Calculated properties

Crystal; Space group; System; Functional; Remark; Energy of formation [eV]
PdSeS; P2_1/c; neutral Pd monovacancy (site 2 of 2), supercell size: 24 atoms, reference: pure elements; LDA; doubtful: it includes the strain energy of another functional's geometry; 1.68
Ba4Ti2PtO10; Cmce; neutral H interstitial, 34-atom cell, from the pure elements; PBEsol; -; 0.62
ordered In0.5Ga1.5O3; R3; neutral In monovacancy, supercell size: 40 atoms, reference: pure elements; PBEsol; doubtful: it includes the strain energy of another functional's geometry; 8.61
GeSb2Te4; R-3m; neutral Ge-on-Sb antisite defect, supercell size: 28 atoms, reference: pure elements; r2SCAN; -; 0.00
matlockite-type BaHCl; -; neutral H monovacancy, supercell size: 24 atoms, reference: pure elements; optB88-vdW; doubtful: it includes the strain energy of another functional's geometry; 1.93
ZnV2O6; C2; neutral Zn vacancy, 36-atom cell, from the pure elements; AM05; doubtful: it includes the strain energy of another functional's geometry; 6.17
Hf3ZrO8; P-42m; neutral Hf interstitial, 24-atom cell, from the pure elements; LDA; doubtful: it includes the strain energy of another functional's geometry; 2.38
6R-TaS2; -; neutral S monovacancy (site 3 of 4), sulfur-rich, 24 atoms/cell; PET-OMat-S (machine-learned potential); doubtful: it includes the strain energy of another functional's geometry; 2.83
InAlN2; P3m1; neutral Al-on-In antisite (site 2 of 4), 48-atom cell, from the pure elements; PBE; -; -3.43
ordered Al0.75In0.25P0.25As0.75; Pm; neutral interstitial P, supercell size: 32 atoms, reference: pure elements; PBEsol; -; 2.24
Li3TlTe3 (lithium thallium telluride); Pm-3m; neutral Tl monovacancy, supercell size: 28 atoms, reference: pure elements; PBEsol; -; 1.51
LaYTa2O8; C2; neutral O vacancy (site 4 of 4), 24-atom cell, from the pure elements; SevenNet-l3i5 (machine-learned potential); -; 6.78